{"formula": "selenium (Se)", "sg": "Pmma", "case": "-1.2% biaxial strain in the (100) plane", "xc": "PBEsol", "longest distance from Se to its first shell of neighbours [Å]": 2.959, "strain normal to the (100) plane [%]": 1.639}
{"formula": "tin(II) selenide (SnSe)", "sg": "Cmcm", "case": "-0.5% uniaxial strain along [100]", "xc": "rVV10", "longest distance from Se to its first shell of neighbours [Å]": 3.067, "mean transverse strain [%]": 0.127}
{"formula": "RbAuSe", "sg": "Cmcm", "case": "+2.4% biaxial strain in the (100) plane", "xc": "PBEsol", "longest distance from Se to its first shell of neighbours [Å]": 2.426, "strain normal to the (100) plane [%]": -0.100}
{"formula": "lead selenite (PbSeO3)", "sg": "P21/m", "case": "+0.5% uniaxial strain along [100]", "xc": "rev-vdW-DF2", "longest distance from Se to its first shell of neighbours [Å]": 1.742, "mean transverse strain [%]": -0.171}
{"formula": "CrNbS2Se2", "sg": "P2/m", "case": "+2.4% uniaxial strain along [010]", "xc": "rev-vdW-DF2", "longest distance from Se to its first shell of neighbours [Å]": 2.606, "mean transverse strain [%]": -0.537}
{"formula": "PdSeS", "sg": "Pca21", "case": "+2% biaxial strain in the (001) plane", "xc": "rev-vdW-DF2", "longest distance from Se to its first shell of neighbours [Å]": 2.506, "strain normal to the (001) plane [%]": -5.145}
{"formula": "monoclinic indium monoselenide", "case": "at 1 GPa", "xc": "PBE+D3(BJ)", "longest distance from Se to its first shell of neighbours [Å]": 2.732, "change in volume [%]": -3.516}
{"formula": "TlGaSeTe", "sg": "Fmmm", "case": "-0.8% uniaxial strain along [100]", "xc": "PBEsol", "longest distance from Se to its first shell of neighbours [Å]": 2.455, "mean transverse strain [%]": 0.225}
{"formula": "Ge3SeTe2", "sg": "C2/m", "case": "at 4 GPa", "xc": "r2SCAN", "longest distance from Se to its first shell of neighbours [Å]": 2.802, "change in volume [%]": -6.198}
{"formula": "CuVSSe", "sg": "Pmm2", "xc": "PBEsol", "longest distance from Se to its first shell of neighbours [Å]": 2.416}
{"formula": "ordered GeS0.25Se0.75", "sg": "Pm", "case": "+3.6% uniaxial strain along [100]", "xc": "rVV10", "longest distance from Se to its first shell of neighbours [Å]": 2.639, "mean transverse strain [%]": -1.040}
{"formula": "Ga6Se7", "sg": "P21/m", "xc": "PBEsol", "longest distance from Se to its first shell of neighbours [Å]": 2.766}
{"formula": "ZnCdSeTe", "sg": "Pmm2", "xc": "PBEsol", "longest distance from Se to its first shell of neighbours [Å]": 2.638}
{"formula": "ordered SnS1.75Se0.25", "sg": "Cm", "case": "+3% biaxial strain in the (100) plane", "xc": "PBE+D3(BJ)", "longest distance from Se to its first shell of neighbours [Å]": 2.730, "strain normal to the (100) plane [%]": -3.208}
{"formula": "CdMg3S2Se2", "sg": "Cmm2", "case": "+1.5% biaxial strain in the (001) plane", "xc": "PBEsol", "longest distance from Se to its first shell of neighbours [Å]": 2.622, "strain normal to the (001) plane [%]": -2.260}
{"formula": "CdZn5S3Se3", "sg": "Cm", "case": "+3% biaxial strain in the (100) plane", "xc": "LDA", "longest distance from Se to its first shell of neighbours [Å]": 2.580, "strain normal to the (100) plane [%]": -2.002}
{"formula": "PbCd4Se5", "sg": "Imm2", "xc": "PBE", "longest distance from Se to its first shell of neighbours [Å]": 3.005}
{"formula": "ordered InSe0.75S0.25", "sg": "Cm", "case": "+1.5% biaxial strain in the (100) plane", "xc": "PBE+D3(BJ)", "longest distance from Se to its first shell of neighbours [Å]": 2.682, "strain normal to the (100) plane [%]": -1.231}
{"formula": "ZrSSe", "sg": "C2/m", "case": "-0.75% uniaxial strain along [010]", "xc": "PBE+D3(BJ)", "longest distance from Se to its first shell of neighbours [Å]": 2.694, "mean transverse strain [%]": 0.128}
{"formula": "CdMnSe2", "sg": "Cm", "case": "-0.8% biaxial strain in the (010) plane", "xc": "PBEsol", "longest distance from Se to its first shell of neighbours [Å]": 2.629, "strain normal to the (010) plane [%]": 0.928}
{"formula": "ordered InSe0.25S0.75", "sg": "P1", "xc": "r2SCAN+D3(BJ)", "longest distance from Se to its first shell of neighbours [Å]": 2.687}
{"formula": "PdNb2S3Se3", "sg": "Cm", "case": "-0.8% uniaxial strain along [010]", "xc": "PBE+D3(BJ)", "longest distance from Se to its first shell of neighbours [Å]": 2.742, "mean transverse strain [%]": 0.148}
{"formula": "Sn2Sb2Se5", "sg": "Cm", "case": "+2.4% biaxial strain in the (001) plane", "xc": "PBEsol", "longest distance from Se to its first shell of neighbours [Å]": 3.218, "strain normal to the (001) plane [%]": -1.371}
{"formula": "TiZr2TaSe8", "sg": "C2/m", "case": "-0.75% biaxial strain in the (100) plane", "xc": "PBE+D3(BJ)", "longest distance from Se to its first shell of neighbours [Å]": 2.660, "strain normal to the (100) plane [%]": 0.306}
{"formula": "HgZn2Se3", "sg": "Immm", "xc": "PBEsol", "longest distance from Se to its first shell of neighbours [Å]": 2.849}
{"formula": "monoclinic digallium triselenide", "case": "-2.25% biaxial strain in the (001) plane", "xc": "PBEsol", "longest distance from Se to its first shell of neighbours [Å]": 2.469, "strain normal to the (001) plane [%]": 0.733}
{"formula": "Zn4S2SeTe", "sg": "Pmm2", "case": "-3% biaxial strain in the (010) plane", "xc": "PBEsol", "longest distance from Se to its first shell of neighbours [Å]": 2.427, "strain normal to the (010) plane [%]": 2.474}
{"formula": "MnNiSSe", "sg": "Pmc21", "xc": "PBEsol", "longest distance from Se to its first shell of neighbours [Å]": 2.470}
{"formula": "SnGeSe2", "sg": "Pmn21", "case": "+2.4% biaxial strain in the (010) plane", "xc": "rev-vdW-DF2", "longest distance from Se to its first shell of neighbours [Å]": 2.817, "strain normal to the (010) plane [%]": -1.247}
{"formula": "HfZr2TaSe8", "sg": "P2/m", "case": "-1.2% uniaxial strain along [001]", "xc": "PBE+D3(BJ)", "longest distance from Se to its first shell of neighbours [Å]": 2.676, "mean transverse strain [%]": 0.100}
{"formula": "PtWSe4", "sg": "P2/m", "case": "at 4 GPa", "xc": "rev-vdW-DF2", "longest distance from Se to its first shell of neighbours [Å]": 2.573, "change in volume [%]": -6.932}
{"formula": "ordered Sb2Se1.5S1.5", "sg": "Pmn21", "xc": "PBE+D3(BJ)", "longest distance from Se to its first shell of neighbours [Å]": 3.050}